DFT results

1. bilayer of WSSe (S-W-Se from the bottom) on MoSSe (S-Mo-Se from the bottom) in AbA AbA stacking, atomic planes listed from the bottom, A/B/C for anions, layers strained to share one in-plane unit cell: optB86b-vdW (remark: not checked against measurements; sensitive to the choice of valence shells) ΔE relative to AbA BcB stacking 72.12 meV per unit cell, d_int (distance between the layers' facing atomic planes) 3.718 Å
2. WSSe-on-MoSe2 heterobilayer in AbA CaC registry (S-W-Se with S at the interface), atomic planes listed from the bottom, A/B/C for anions, layers strained to share one in-plane unit cell: HSE06-D3(BJ) on r2SCAN+rVV10 geometries (remark: not checked against measurements; sensitive to the layer spacing, which this method didn't relax) ΔE relative to AbA BcB stacking 7.87 meV per unit cell
3. 2L MoS2 (R-type, midpoint of the AbA BcB → AbA CaC path), under +2% biaxial strain, stacking listed bottom to top, anions in uppercase: optB86b-vdW (remark: not checked against measurements; sensitive to the choice of valence shells) ΔE relative to AbA BcB stacking 16.75 meV per unit cell, d_int (distance between the layers' facing atomic planes) 3.125 Å
4. parallel bilayer of MoSe2 on WSe2 midway between AbA BcB and AbA CaC stacking, atomic planes listed from the bottom, A/B/C for anions, layers strained to share one in-plane unit cell: optB86b-vdW (remark: not checked against measurements; sensitive to the choice of valence shells) ΔE relative to AbA BcB stacking 16.83 meV per unit cell, d_int (distance between the layers' facing atomic planes) 3.303 Å
5. 2L WSe2 (R-type, midpoint of the AbA BcB → AbA CaC path), under -1% biaxial strain, stacking listed bottom to top, anions in uppercase: HSE06-D3(BJ) on r2SCAN+rVV10 geometries (remark: not checked against measurements; sensitive to the layer spacing, which this method didn't relax) ΔE relative to AbA BcB stacking 26.36 meV per unit cell
6. two-layer vdW heterostructure stacked AbA CaC with WSe2 beneath H-WSTe (Te-W-S from the bottom), atomic planes listed from the bottom, A/B/C for anions, layers strained to share one in-plane unit cell: r2SCAN+rVV10 (remark: not checked against measurements) ΔE relative to AbA BcB stacking -6.71 meV per unit cell, d_int (distance between the layers' facing atomic planes) 3.474 Å, potential step (top vacuum minus bottom vacuum) -1345.7 mV, wavenumber of the rigid-layer shear mode 13.9 cm⁻¹, rigid-layer LBM frequency 24.0 cm⁻¹, 2D electron density lost by the bottom layer to the top layer -4.24 ×10¹² cm⁻²
7. 2L MoSe2 (R-type, midpoint of the AbA BcB → AbA CaC path), under +2% biaxial strain, stacking listed bottom to top, anions in uppercase: LDA (remark: not checked against measurements) ΔE relative to AbA BcB stacking 22.75 meV per unit cell, d_int (distance between the layers' facing atomic planes) 3.141 Å
8. bilayer of H-MoSTe (S-Mo-Te from the bottom) on MoSe2 with its upper layer shifted 7/12 of the cell's long diagonal from AbA AbA stacking, sites lettered from the bottom, anions in capitals, strained to a common lattice, AbA BcB is at 1/3: r2SCAN+rVV10 (remark: not checked against measurements) ΔE relative to AbA BcB stacking 15.02 meV per unit cell, d_int (distance between the layers' facing atomic planes) 3.198 Å, potential step (top vacuum minus bottom vacuum) 1482.5 mV